{"compound": "MgCd3S2Te2", "space_group": "P3m1", "method": "MACE-MPA-0 (machine-learned potential)", "Voigt–Reuss–Hill shear modulus [GPa]": 13.90, "Hill-averaged Young's modulus [GPa]": 37.38, "stiffness matrix element C11 [GPa]": 58.86, "stiffness matrix element C12 [GPa]": 32.32, "stiffness matrix element C13 [GPa]": 28.07, "stiffness matrix element C33 [GPa]": 66.92}
{"compound": "ZnCd3Se2Te2", "space_group": "Amm2", "method": "r²SCAN", "lowest optical phonon frequency at Γ (imaginary shown as negative) [cm-1]": 30.31, "orientation-averaged phonon thermal conductivity at 300 K [W/m-K]": 3.842, "mean phonon thermal conductivity κph at 300 K, excluding phonon-isotope scattering [W/m-K]": 3.893}
{"compound": "Y2GaAlC", "space_group": "P4/mmm", "method": "r²SCAN", "cell length a [Å]": 4.970, "unit cell dimension c [Å]": 3.902, "mass per unit volume [g/cm3]": 4.936, "nearest-neighbor distance averaged over all atoms [Å]": 2.406}
{"compound": "Sc3In3GaN7", "space_group": "R3m", "method": "GGA-PBEsol", "static dielectric constant ε0": 52.5}
{"compound": "TaNb2S6H3", "space_group": "Cm", "method": "r2SCAN+D3(BJ)+SOC", "remark": "doubtful", "me* [m_0]": 0.78}
{"compound": "1T-Li2NiO2", "method": "GGA-PBEsol", "lowest optical phonon frequency at Γ (imaginary shown as negative) [cm-1]": 272.0}
{"compound": "In6As5Sb", "space_group": "P3m1", "method": "r²SCAN", "formation energy per atom [eV/atom]": -0.34}
{"compound": "V4I3Br5", "space_group": "Cm", "method": "LDA", "remark": "not the ground state; doubtful", "directionally averaged hole effective mass (harmonic mean) [m_0]": 2.484}
{"compound": "Zr3TiS8", "space_group": "R-3m", "method": "r²SCAN", "frequency of the highest optical mode at Γ in the computed cell [cm-1]": 342.0}
{"compound": "IrAg2CuAl4", "space_group": "P3m1", "method": "GGA-PBEsol", "average DOS within approximately ±0.2 eV of the Fermi level [states/eV per atom]": 0.234}
{"compound": "SrPb2O2I2", "space_group": "C2/m", "system": "biaxial ε∥ = +2%, (001) plane", "method": "r2SCAN+rVV10", "longest I bond length in the first coordination shell [Å]": 3.247, "out-of-plane strain ε⊥ for the (001) orientation [%]": -1.774}
{"compound": "AuCu", "space_group": "I41/amd", "method": "EAM (force field)", "lowest optical phonon frequency at Γ (imaginary shown as negative) [cm-1]": 100.5}
{"compound": "Sr4TeSe3", "space_group": "R-3m", "method": "PET-OMat-S+D3(BJ) (machine-learned potential)", "Voigt–Reuss–Hill shear modulus [GPa]": 26.89, "Hill-averaged Young's modulus [GPa]": 66.44, "stiffness matrix element C11 [GPa]": 74.51, "stiffness matrix element C12 [GPa]": 20.54, "stiffness matrix element C13 [GPa]": 29.59, "stiffness matrix element C33 [GPa]": 68.25}
{"compound": "SrGe2S3", "space_group": "P-3m1", "method": "optB88-vdW", "remark": "without LO-TO splitting", "top zone-centre optical mode [cm-1]": 267}
{"compound": "Nb2W3", "space_group": "R-3m", "method": "HSE", "remark": "without LO-TO splitting", "top zone-centre optical mode [cm-1]": 264}
{"compound": "KCdSb", "space_group": "P63/mmc", "method": "TM", "formation energy per atom [eV/atom]": -0.34}
{"compound": "tantalum(IV) selenide", "space_group": "R-3m", "system": "biaxial ε∥ = +1%, (0001) plane", "method": "HSE06+D3(BJ)", "lowest optical phonon frequency at Γ (imaginary shown as negative) [cm-1]": 157.7}
{"compound": "KGaGeS4", "space_group": "I-4", "method": "GGA-PBEsol", "V/N [Å³/atom]": 25.5}
{"compound": "Cd2SSe", "space_group": "R3m", "method": "r²SCAN", "remark": "without LO-TO splitting", "top zone-centre optical mode [cm-1]": 262}
{"compound": "Na2MoO2S2", "space_group": "C2/c", "method": "HSE", "remark": "doubtful: it relaxed to a cell whose proportions differ from the given one's by over 8%", "V/N [Å³/atom]": 21.8}
{"compound": "CaRu3B2", "space_group": "P6/mmm", "system": "constrained to the CaCo3B2 lattice", "method": "WC", "average DOS within approximately ±0.2 eV of the Fermi level [states/eV per atom]": 0.745}
{"compound": "SnGe3", "space_group": "P3m1", "system": "-1% uniaxial strain along [11-20]", "method": "r²SCAN", "average strain perpendicular to the loading direction [%]": 0.194}
{"compound": "Pd10ZnHg", "space_group": "C2/m", "method": "MACE-MPA-0 (machine-learned potential)", "lowest optical phonon frequency at Γ (imaginary shown as negative) [cm-1]": 74.12}
{"compound": "Cs2ZrBrCl5", "space_group": "Cm", "method": "r²SCAN", "frequency of the highest optical mode at Γ in the computed cell [cm-1]": 312.2, "excess enthalpy over a mechanical mixture of P-3m1 Cs2ZrCl6 and P-3m1 Cs2ZrBr6 [meV/atom]": 2.790}
{"compound": "Zr2CoIr3In2", "space_group": "C222", "system": "biaxial ε∥ = +3%, (010) plane", "method": "optB88-vdW+SOC", "magnetic moment [μB/atom]": 0.10}
{"compound": "Ti2CoAl2", "space_group": "P-1", "method": "HSE", "V/N [Å³/atom]": 14.4}
{"compound": "Cd6STe5", "space_group": "C2/m", "method": "r²SCAN", "theoretical Eg [eV]": 0.00}
{"compound": "MgAg2SnTe4", "space_group": "I-42m", "method": "HSEsol", "theoretical lowest direct bandgap [eV]": 0.733}
{"compound": "rock-salt cadmium monosulfide", "space_group": "Fm-3m", "system": "biaxial ε∥ = +2%, (001) plane", "method": "r²SCAN", "strain energy [meV/atom]": 6.290, "avg. in-plane stress (+ = tension) [GPa]": 2.588}
{"compound": "Ga4NP2Bi", "space_group": "R3m", "method": "HSE", "theoretical Eg [eV]": 0.00}
{"compound": "In2SnPb", "space_group": "I-4m2", "system": "+2% uniaxial strain along [010], other dimensions held", "method": "SOGGA", "average DOS within approximately ±0.2 eV of the Fermi level [states/eV per atom]": 0.530, "strain energy [meV/atom]": 2.049, "σ (uniaxial, tension positive) [GPa]": 1.191}
{"compound": "In2GaAl2Sb5", "space_group": "Imm2", "method": "LDA", "incompressibility [GPa]": 52}